DFT results

Formula  Space group  Functional  Product of resistivity and electron mean free path in the ab plane [10⁻¹⁶ Ω m²]  ρλ along the c-axis [10⁻¹⁶ Ω m²]
tetragonal SnCu3  No. 139  PBEsol  8.966  9.567
alpha-Mg  -  r2SCAN  10.74  9.734